Calculated properties

According to r²SCAN, a Ga atom (neighbours O at 1.80, 1.80, 1.89 and 1.89 Å; nearest metal Ga at 3.06 Å; 4.73 Å from the defect) at an O vacancy (charge +1; the missing O was bonded to 1 In, 1 Ga and 1 Zn; nearest metals In at 2.0 Å, Ga at 2.1 Å, Zn at 2.2 Å, Ga at 3.3 Å and Ga at 3.7 Å) in amorphous indium gallium zinc oxide with an atomic ratio of In:Ga:Zn = 1:4:1 (remark: a learned potential made the glass; this form is never the stable one in HSE06) has a local s spin magnetization inside the PAW sphere of 0.003 electrons, a p contribution to the atom's net spin in its projector augmented-wave (PAW) sphere of 0.003 electrons and a d contribution to the atomic spin moment inside the PAW sphere of 0.001 electrons.
At the HSE06 on r²SCAN geometries level, an In atom (neighbours O at 2.14, 2.16, 2.16, 2.17 and 2.27 Å; nearest metal Zn at 3.00 Å; 3.46 Å from the defect) at interstitial H (charge 0; as H on metal; nearest metals Zn at 1.8 Å, Zn at 1.8 Å, In at 2.1 Å, Zn at 2.9 Å and In at 3.5 Å) in amorphous indium gallium zinc oxide with an atomic ratio of In:Ga:Zn = 5:1:6 (remark: a learned potential made the glass; the structure isn't a minimum in HSE06; this form is never the stable one in HSE06) shows a local s spin magnetization inside the PAW sphere of -0.002 electrons, a p contribution to the atom's net spin in its projector augmented-wave (PAW) sphere of -0.002 electrons and a d contribution to the atomic spin moment inside the PAW sphere of 0.000 electrons.
At the HSE06 on r²SCAN geometries level, a Zn atom (neighbours O at 1.92, 1.98 and 2.02 Å; H at 1.72 Å; nearest metal Ga at 2.96 Å; 1.72 Å from the defect) at an O vacancy holding one H (charge 0; as H on metal; the missing O was bonded to 1 Ga and 3 Zn; nearest metals Ga at 1.7 Å, Zn at 2.0 Å, Zn at 2.0 Å, Zn at 2.2 Å and Zn at 3.1 Å) in amorphous gallium zinc oxide with an atomic Ga:Zn ratio of 1:5 (remark: a learned potential made the glass; this form is never the stable one in HSE06) shows a local s spin magnetization inside the PAW sphere of 0.002 electrons, a p contribution to the atom's net spin in its projector augmented-wave (PAW) sphere of 0.005 electrons and a d contribution to the atomic spin moment inside the PAW sphere of 0.003 electrons.
According to r²SCAN, an In atom (neighbours O at 2.08, 2.12, 2.16, 2.17 and 2.22 Å; nearest metal In at 3.13 Å; 6.92 Å from the defect) at an O vacancy (charge +1; the missing O was bonded to 2 In and 2 Zn; nearest metals Zn at 2.1 Å, Zn at 2.2 Å, In at 2.3 Å, In at 2.6 Å and Zn at 3.3 Å) in amorphous indium zinc oxide with an atomic In:Zn ratio of 1:2 (remark: a learned potential made the glass; it may ionize in a larger cell; this form is never the stable one in HSE06) has a local s spin magnetization inside the PAW sphere of 0.006 electrons, a p contribution to the atom's net spin in its projector augmented-wave (PAW) sphere of 0.003 electrons and a d contribution to the atomic spin moment inside the PAW sphere of 0.001 electrons.
At the HSE06 on r²SCAN geometries level, an O atom (neighbours Ga at 1.86 Å (which has 3 O), Zn at 1.90 Å (4 O), Zn at 1.94 Å (5 O); 2.87 Å from the defect) at an O vacancy (charge +1; the missing O was bonded to 2 Ga and 1 Zn; nearest metals Ga at 1.6 Å, Zn at 2.6 Å, Ga at 2.7 Å, Ga at 3.1 Å and Zn at 3.2 Å) in amorphous gallium zinc oxide with an atomic Ga:Zn ratio of 1:1 (remark: a learned potential made the glass; this form is never the stable one in HSE06) shows a local s spin magnetization inside the PAW sphere of 0.008 electrons and a p contribution to the atom's net spin in its projector augmented-wave (PAW) sphere of 0.054 electrons.
At the HSE06 on r²SCAN geometries level, a Ga atom (neighbours O at 1.81, 1.81 and 1.89 Å; nearest metal Ga at 2.94 Å; 1.81 Å from the defect) with the most spin in its sphere at an O vacancy (charge +1; the missing O was bonded to 1 In and 2 Ga; nearest metals In at 1.8 Å, Ga at 1.8 Å, Ga at 2.8 Å, Ga at 3.2 Å and Zn at 3.6 Å) in low-density non-crystalline InGaZnO4 (mass density 4.75 g/cm³) (remark: a learned potential made the glass; this form is never the stable one in HSE06) shows a local s spin magnetization inside the PAW sphere of 0.066 electrons, a p contribution to the atom's net spin in its projector augmented-wave (PAW) sphere of 0.091 electrons and a d contribution to the atomic spin moment inside the PAW sphere of 0.013 electrons.
According to LAK on r²SCAN geometries, an H atom (neighbours Zn at 1.69 Å (which has 4 O), Zn at 1.73 Å (3 O); nearest O at 2.31 and 2.50 Å) at interstitial H (charge 0; as H on metal; nearest metals Zn at 1.7 Å, Zn at 1.7 Å, Zn at 2.4 Å, Zn at 2.7 Å and Zn at 2.8 Å) in amorphous In-Zn oxide (In:Zn = 1:5) (remark: a learned potential made the glass; this form is never the stable one in HSE06) has a local s spin magnetization inside the PAW sphere of 0.135 electrons.
At the HSE06 on r²SCAN geometries level, a Zn atom (neighbours O at 1.91, 1.94, 1.97 and 2.05 Å; nearest metal Zn at 3.20 Å; 2.34 Å from the defect) at interstitial H (charge 0; as H on metal; nearest metals Zn at 1.7 Å, Ga at 2.0 Å, Zn at 2.3 Å, Ga at 2.5 Å and Ga at 3.4 Å) in amorphous In-Ga-Zn oxide (In:Ga:Zn = 1:1:2) (remark: a learned potential made the glass; the structure isn't a minimum in HSE06; this form is never the stable one in HSE06) shows a local s spin magnetization inside the PAW sphere of -0.003 electrons, a p contribution to the atom's net spin in its projector augmented-wave (PAW) sphere of -0.004 electrons and a d contribution to the atomic spin moment inside the PAW sphere of 0.002 electrons.
According to LAK on r²SCAN geometries, an H atom (neighbours Ga at 1.56 Å (which has 3 O), Ga at 1.95 Å (3 O); nearest O at 2.52 and 2.66 Å) at an O vacancy holding one H (charge 0; as H on metal; the missing O was bonded to 2 Ga and 1 Zn; nearest metals Ga at 1.7 Å, Zn at 1.9 Å, Ga at 1.9 Å, Ga at 2.9 Å and Zn at 3.5 Å) in amorphous indium gallium zinc oxide with an atomic ratio of In:Ga:Zn = 1:3:2 (remark: a learned potential made the glass; this form is never the stable one in HSE06) has a local s spin magnetization inside the PAW sphere of 0.025 electrons.
At the LAK on r²SCAN geometries level, an In atom (neighbours O at 2.11, 2.11, 2.12, 2.19 and 2.25 Å; nearest metal In at 3.14 Å; 2.17 Å from the defect) at an O vacancy (charge +1; the missing O was bonded to 3 In; nearest metals In at 1.7 Å, In at 2.2 Å, In at 2.3 Å, Ga at 3.1 Å and Zn at 3.4 Å) in amorphous indium gallium zinc oxide with an atomic ratio of In:Ga:Zn = 2:3:1 (remark: a learned potential made the glass; this form is never the stable one in HSE06) shows a local s spin magnetization inside the PAW sphere of 0.010 electrons, a p contribution to the atom's net spin in its projector augmented-wave (PAW) sphere of 0.008 electrons and a d contribution to the atomic spin moment inside the PAW sphere of 0.006 electrons.
According to r²SCAN, a Zn atom (neighbours O at 1.89, 1.96 and 2.16 Å; H at 1.69 Å; nearest metal Ga at 2.64 Å; 1.69 Å from the defect) at an O vacancy holding one H (charge 0; as H on metal; the missing O was bonded to 2 In, 1 Ga and 1 Zn; nearest metals Zn at 2.1 Å, In at 2.2 Å, In at 2.2 Å, Ga at 2.2 Å and Zn at 3.4 Å) in amorphous indium gallium zinc oxide with an atomic ratio of In:Ga:Zn = 2:1:3 (remark: a learned potential made the glass; this form is never the stable one in HSE06) has a local s spin magnetization inside the PAW sphere of 0.009 electrons, a p contribution to the atom's net spin in its projector augmented-wave (PAW) sphere of 0.015 electrons and a d contribution to the atomic spin moment inside the PAW sphere of 0.007 electrons.
At the r²SCAN level, a Ga atom (neighbours O at 1.84, 1.88, 1.99, 1.99 and 2.05 Å; nearest metal Ga at 2.78 Å; 4.8 Å from the defect) at an O vacancy (charge +1; the missing O was bonded to 3 Ga; nearest metals Ga at 1.8 Å, Ga at 1.8 Å, Ga at 2.0 Å, Ga at 3.3 Å and Ga at 3.5 Å) in amorphous In-Ga oxide (In:Ga = 1:5) (remark: a learned potential made the glass; this form is never the stable one in HSE06) shows a local s spin magnetization inside the PAW sphere of 0.002 electrons, a p contribution to the atom's net spin in its projector augmented-wave (PAW) sphere of 0.003 electrons and a d contribution to the atomic spin moment inside the PAW sphere of 0.002 electrons.